{"compound": "CaLaO2(O2)", "space_group": "Cm, #8", "method": "r²SCAN", "average volume per atom [Å3/atom]": 15}